Computed values

* Ge1 Ir2 Pb1 (#187): HISS volume 18.1 Å^3/atom